Calculated properties

With HSE06, we obtain for Ga4Se3STe2 in Cm (remark: doubtful: it includes the strain energy of another functional's geometry) an excess enthalpy over a mechanical mixture of I41md Ga2Se2Te and I41md Ga2S2Te of 0.670 meV atom⁻¹.